First-principles data

## gaseous RuHCl, name: chlorohydridoruthenium
r2SCAN-D4//ωB97X-D3(BJ) results
remark: a ground state's spin is unsure
ΔE(quintet → triplet) excluding zero-point energy: 0.09 eV

## amorphous InGaZnO4 (cooled at 3 K/ps), O atom (bonded to 2 In and 1 Ga; 3.29 Å from the defect) at interstitial H (charge -1; as a hydroxyl; nearest metals Ga at 2.3 Å, Ga at 2.5 Å, In at 2.7 Å, In at 2.9 Å and Ga at 2.9 Å)
r2SCAN results
remark: not checked against measurements; a learned potential made the glass; it may ionize in a larger cell; metals trap two of the electrons, and in HSE06 such forms are almost never as stable as charge +1; includes a lasting rearrangement of the glass; without the cell's charged background, about 0.2 eV higher per unit of positive charge; with the core hole its sign may differ
initial-state O 1s core-level shift (CLS) from the mean O binding energy in the defect-free film: -0.08 eV
initial-state O 1s core-level shift (CLS) from the same atom's binding energy in the pristine structure: 0.10 eV

## aqueous reaction NH3 + Al(OH)2(NHAl(OH)2(H2O))(H2O) → Al(OH)2(NH2)(H2O) + Al(OH)2(NH2)(H2O), 1 M undissociated species in pure water, implicit solvent only
ωB97M-V/SMD//B3LYP-D4 results
remark: checked against only a few measurements
free-energy change ΔG from reactants to products at 25 °C: -60.7 kJ mol⁻¹
change in electronic energy on reaction: -52.5 kJ mol⁻¹

## gas-phase dipolar dissociation e⁻ + Ni(CO)₃(N₂) → Ni(CO)₃⁻ + N₂⁺ + e⁻
r2SCAN-D4//ωB97X-D3(BJ) results
remark: not checked against measurements
thermochemical onset at 0 K: 14.57 eV

## B at the coincidence boundary between Ru (0001) and 3C-SiC (111) terminated by Si, one solute atom per 0.76 nm², with SiC strained 1.4% and 1.4% to fit a 4:3 surface-cell match at 30° rotation
RPBE results
remark: not checked against measurements; an idealized interface, with no sites tried inside the SiC
lowest segregation energy, referenced to an interstitial site in bulk Ru (negative values favour segregation): -1.30 eV

## reaction Ni(CH2CHCH2)(Cp)* → Ni(CH2CHCH)(Cp)* + H* on Ni/Si-terminated NiSi(111)
optB88-vdW//rev-vdW-DF2 results
remark: the same calculation in rev-vdW-DF2 missed its lab check
activation energy from the adsorbed reactant: 1.41 eV
Ea,app (from the gas-phase reactant): -0.63 eV

## the product complex of the gas-phase protolysis Al(CH3CH(CH3)O)(CH3)2 + HI → Al(CH3)2I + CH3CH(CH3)OH, singlet
ωB97M-V//ωB97X-D3(BJ) results
remark: not checked against measurements
relative enthalpy ΔH at 298 K (isolated reactants taken as zero): -119.5 kJ mol⁻¹

## gas-phase reaction Zr(NEt2)(OMe)3 → Zr(OMe)3 + NEt2
CCSD(T)//PBE0-D3(BJ) results
remark: not checked against measurements
bond dissociation enthalpy (BDE) at 298 K: 359.0 kJ mol⁻¹